Simulation summary

## ordered Ba0.25Ca0.75Pd2 (P3m1, #156), neutral interstitial N (N(i)), 36-atom cell
r²SCAN+SOC results
electronic DOS in a window of about ±0.4 eV centered on the Fermi energy: 0.392 states/eV per atom

## Ti4CoAl3 (Cm, #8)
PBEsol results
electronic DOS in a window of about ±0.4 eV centered on the Fermi energy: 0.957 states/eV per atom